Simulation summary

Calculations on AuSbS<sub>2</sub> (P-1, no. 2) with r2SCAN yield a volume of 27.6 Å³/atom.